CsInCl2 (C2/c)
functional: DFT (r2SCAN)
atomic volume: 37.1 Å³/atom

NaLi3Be2Te2S2 (Cm)
functional: hybrid DFT (HSE06)
atomic volume: 19.4 Å³/atom